First-principles data

CuAlCl4 (space group Pna21); r2SCAN+rVV10; K0 16 GPa
La₈Sb₅Se (space group I4̄); r2SCAN+rVV10; K0 60 GPa